Compound; Symmetry; System; Theory; Remark; Substitution energy [eV]
Bi2SnZn; I-42d, no. 122; point defect Pb_Sn, 1 in every 8 substituted; PET-OMat-S (machine-learned potential); -; 0.22
Zr6PdIn; Pm-3; Zn substituting for In, 1 in 4; r²SCAN+SOC; -; 0.67
TaNiSi; R-3m; Ge substituting for Si, 1 in 8; r²SCAN+SOC; -; 0.49
PtHfSi; Pnma, no. 62; point defect Ga_Si, 1 in every 8 substituted; optB88-vdW; doubtful: it includes the strain energy of another functional's geometry; 0.59
Bi3Pt2Te; P-3, no. 147; point defect P_Te, 1 in every 6 substituted; PBEsol; -; 0.50
ZrNiCuAl; F-43m; Pb substituting for Al, 1 in 8; TM; doubtful: it includes the strain energy of another functional's geometry; 1.18
Sc2YCaSe4; P2/m, no. 10; point defect Zr_Ca, 1 in every 4 substituted; HSE06; -; 1.88
ZnBaGe3; I4mm, no. 107; point defect Al_Zn, 1 in every 5 substituted; r2SCAN; -; 0.05
Au2Ca2Ba; I4/mmm, no. 139; point defect Cd_Au, 1 in every 10 substituted; AM05; doubtful: it includes the strain energy of another functional's geometry; 0.98
Sn2BaGe2; I4/mmm, no. 139; point defect Cs_Ba, 1 in every 5 substituted; r2SCAN; -; 1.20
MgBa2O3; C2/c, no. 15; point defect As_O (site 1 of 4), 1 in every 12 substituted; PBEsol; -; 5.80
FeInF3; Pm-3m, no. 221; point defect Hg_In, 1 in every 8 substituted; r2SCAN; doubtful: the cells may be in different spin or electronic states, so their differences needn't come from the stated change; -0.75
Co2La; P6/mmm, no. 191; point defect Ce_La, 1 in every 8 substituted; PET-OMat-S (machine-learned potential); -; 0.03
Al2Ca3O6; I4/mmm, no. 139; point defect Se_O (next to 1 Al), 1 in every 30 substituted; PBEsol; -; 4.28
Hg6SeTe5; P2, no. 3; point defect Cl_Te (site 1 of 3), 1 in every 10 substituted; r²SCAN+SOC; doubtful: it includes the strain energy of another functional's geometry; -0.16
RuMo2Ti2; I4/mmm, no. 139; point defect Zr_Ti, 1 in every 10 substituted; PET-MAD-S 1.6 (machine-learned potential); -; 0.48
PbCd3Se2Te2; Cm; Sb substituting for Se (4-fold site), 1 in 8; MACE-MPA-0 (machine-learned potential); -; 1.09
CuBC4N4; P-43m, no. 215; point defect Br_Cu, 1 in every 4 substituted; PBEsol; -; 2.76
ordered Hf0.5Ti1.5NbC3; C2/m, no. 12; point defect Si_C (site 2 of 2), 1 in every 18 substituted; r²SCAN+SOC; doubtful: it includes the strain energy of another functional's geometry; 3.36
Co3Si; P63/mmc, no. 194; point defect Ir_Si, 1 in every 6 substituted; PET-OMAD-S (machine-learned potential); -; 1.85
Sn2InAu7Sb2; Fmmm, no. 69; point defect Ag_Au (6-fold site), 1 in every 14 substituted; SevenNet-0 (machine-learned potential); -; 0.53
rhombohedral potassium niobate; -; substitutional Rb impurity at the K site, 1 in every 7 substituted; GAM; doubtful: it includes the strain energy of another functional's geometry; 0.43
ordered In0.5Ga0.5As0.75Sb0.25; Pmm2, no. 25; point defect Hg_Ga (next to 4 As), 1 in every 8 substituted; PBEsol; -; 0.88
hexagonal WSi2; -; point defect Bi_Si, 1 in every 18 substituted; HSE06; doubtful: it includes the strain energy of another functional's geometry; 5.36